When As2S3 (orpiment, monoclinic, P21/c) is measured, the density is 3.46 g/cm³. Calculations on As2S3 [No. 62] with r2SCAN+D3(BJ) yield a density of 3.754 g cm⁻³, a mean NN distance of 2.279 Å, a unit-cell parameter a of 11.17 Å, a cell parameter along the b axis of 3.533 Å, a lattice parameter c of 11.03 Å and an avg. 1NN shell distance (S site) of 2.376 Å. Calculations on YZnAl intermetallic [No. 194] ((0001) biaxial strain, ε = -3.6%) with r²SCAN yield a strain energy of 30.14 meV atom⁻¹ and a mean in-plane stress (negative in compression) of -6.675 GPa. Calculations on Mg2Mn2RuAu intermetallic [No. 180] with GGA-PBE yield a largest atomic spin magnetic moment of 3.810 μB. With PET-OMat-S (machine-learned potential), we obtain for the lanthanum telluride La2Te3 [No. 70] a compression modulus of 25 GPa. Calculations on Mo2S3 [P21/m] with GGA-PBEsol (remark: doubtful: the average over energy may be far from the value at the Fermi level itself, and can even change the other way) yield a density of states N(E) averaged over approximately EF ± 0.2 eV of 0.435 states/eV per atom. Calculations on TaCr2MnO8 [Cm] with N12 yield a density of states N(E) averaged over approximately EF ± 0.4 eV of 0.280 states/eV per atom, a spin polarization near the Fermi level of 56.51 % and a largest atomic spin magnetic moment of 2.854 μB. With HSE, we obtain for W3HfSe5Te3 [No. 156] a density of states N(E) averaged over approximately EF ± 0.4 eV of 0.371 states/eV per atom. Calculations on Al6InP6Sb [No. 160] with HSE yield a calculated band gap Eg of 0.55 eV. With r2SCAN+SOC, we obtain for La4AsPTe2 [No. 25] ((001) biaxial strain, ε = -2%) a density of states N(E) averaged over approximately EF ± 0.2 eV of 0.333 states/eV per atom. With HSE, we obtain for FeCo2PtN [P4/mmm] (at 12 GPa) a calculated band gap Eg of 0.00 eV. Calculations on Sn3NbS2Se6 [No. 156] with r2SCAN-L (remark: doubtful: it includes the strain energy of another functional's geometry) yield a heat of formation of -0.53 eV/atom. With DSH, we obtain for SeO2 [No. 26] ((010) plane strained biaxially by +2%, remaining dimensions unchanged) a calculated band gap Eg of 6.34 eV. Calculations on 2H-CuYO2 [No. 194] with GGA-PBEsol yield a heat of formation of -2.45 eV/atom. With GFN1-xTB (tight binding), we obtain for Ga4As3N [Pm-3m] a polycrystalline longitudinal elastic wave velocity vl of 4.300 km/s, a speed of sound (shear waves, polycrystal) of 2.181 km/s and a Debye temperature from elastic constants of 280.9 K. Calculations on Sc2Rh4ZnAl intermetallic [No. 166] with GGA-PBEsol yield a V/N of 14.5 Å³/atom. Calculations on the yttrium gallium aluminum nitride Y3Ga2Al2N7 [No. 160] with r2SCAN+SOC yield a hole conductivity effective mass (directional harmonic mean) of 0.504 mₑ.